Calculated properties

At the transition-state theory on RPBE//r2SCAN+rVV10 level, the etch step (*Si)2(*SiCl)Si• + IF5(g) → (*Si)2(*SiCl)SiF + IF4(g) (the dangling bond taking F from IF5) on Si(100)-(2×1):Cl with one Cl on each dimer atom (in-plane supercell area: 1.18 nm2) (remark: r2SCAN+rVV10 missed its lab check on barriers; semilocal DFT tends to lower or remove radicals' barriers) shows a log10 of the gas-surface reaction rate per open site in s⁻¹ at 1 Torr and 25 °C, gas phase as the initial state of -1.6, a log10 of the gas-surface reaction rate per open site in s⁻¹ at 1 Torr and 250 °C, gas phase as the initial state of 0.1 and a log10 of the gas-surface reaction rate per open site in s⁻¹ at 1 Torr and 600 °C, gas phase as the initial state of 1.2.
According to transition-state theory on rev-vdW-DF2//r2SCAN+rVV10, the ligand transfer F* + SiCl4 → Cl* + SiFCl3, which hands Cl to a top Ca atom (originally bonded to 7 F) on CaF2(111) (in-plane supercell area: 1.52 nm2) (remark: r2SCAN+rVV10 missed its lab check on barriers; this method's largest rise lies between other states) has a log10 of the gas-surface reaction rate per open site in s⁻¹ at 1 Torr and 150 °C, gas phase as the initial state of -1.2, a log10 of the gas-surface reaction rate per open site in s⁻¹ at 1 Torr and 250 °C, gas phase as the initial state of -0.8, a log10 of the gas-surface reaction rate per open site in s⁻¹ at 1 Torr and 350 °C, gas phase as the initial state of -0.4, a base-10 logarithm of the forward rate constant in s⁻¹ at 150 °C, with the adsorbed state as the initial state of 7.8, a base-10 logarithm of the forward rate constant in s⁻¹ at 250 °C, with the adsorbed state as the initial state of 8.7 and a base-10 logarithm of the forward rate constant in s⁻¹ at 350 °C, with the adsorbed state as the initial state of 9.3.
At the transition-state theory on ωB97M-V//r2SCAN+rVV10 level, the reaction O-TaCl4* + BH3 → O-TaHCl3* + BH2Cl (ligand swap with a co-reactant; following O-H* + TaCl5 → O-TaCl4* + HCl; the grafted Ta is bonded to one O and one OH of the surface) on α-cristobalite SiO2(101) with 4.9 single silanols per nm² (1.63 nm² cell) (remark: not checked against measurements; the products lie above the transition state; the saddle may be that of another motion) shows a common logarithm of the barrier-crossing frequency per free site, in s⁻¹, from the gas at 1 Torr and 100 °C of 0.8, a common logarithm of the barrier-crossing frequency per free site, in s⁻¹, from the gas at 1 Torr and 200 °C of 1.5, a common logarithm of the barrier-crossing frequency per free site, in s⁻¹, from the gas at 1 Torr and 300 °C of 2.0, a common logarithm of the barrier-crossing frequency per free site, in s⁻¹, from the gas at 1 Torr and 400 °C of 2.4, a base-10 logarithm of the rate constant (s⁻¹) at 100 °C, with the adsorbed state as the initial state of 2.6 and a base-10 logarithm of the rate constant (s⁻¹) at 200 °C, with the adsorbed state as the initial state of 5.2.
According to transition-state theory on RPBE//r2SCAN+rVV10, the reaction O-H* + HfCl4 → O-HfCl3* + HCl (first ligand exchange) on Si0.5Ge0.5(100), with OH on each dimer's Si and H on its Ge, on alternate sides of the row (1.22 nm² simulation cell) (remark: r2SCAN+rVV10 missed its lab check on barriers; one random arrangement of the alloy) has a common logarithm of the barrier-crossing frequency per free site, in s⁻¹, from the gas at 1 Torr and 300 °C of -5.0 and a common logarithm of the barrier-crossing frequency per free site, in s⁻¹, from the gas at 1 Torr and 400 °C of -4.1.